## non-crystalline In–Ga–Zn oxide with [In]:[Ga]:[Zn] = 3:1:1, In atom (neighbours O at 2.10, 2.21, 2.23, 2.35 and 2.40 Å; H at 1.81 Å; nearest metal Zn at 2.95 Å; 1.81 Å from the defect) at an O vacancy with one H 2.2 Å away (charge -1; as H on metal; the missing O was bonded to 2 In and 1 Zn; the metals nearest to the vacant site are In at 1.6 Å, Zn at 1.7 Å, In at 2.4 Å, Ga at 3.3 Å and In at 3.5 Å)
LAK on r2SCAN geometries results
remark: such values missed their lab check, which had only other elements; a learned potential made the glass; it may ionize in a larger cell; metals trap two of the electrons, and in HSE06 such forms are almost never as stable as charge +1
¹¹⁵In NMR quadrupolar coupling parameter C_Q: -348 MHz
electric field gradient asymmetry parameter: 0.44

## AlCl3* dissociation into AlCl2* and Cl* on Al-terminated Al3Ti(110) with 8.6 preadsorbed Br atoms per nm², A = 1.4 nm²
optB88-vdW//rev-vdW-DF2 results
remark: the same calculation in rev-vdW-DF2 missed its lab check on clean surfaces' barriers; the layer has a lower arrangement that the search missed; the surface itself rearranges; the layer rearranges into a higher form than its reference, and a lower one may exist; may include a further rebuilding of the surface; only an estimate, as no saddle converged; it binds differently on the clean surface
change in apparent activation energy relative to the clean surface, both measured from the gas phase: 1.99 eV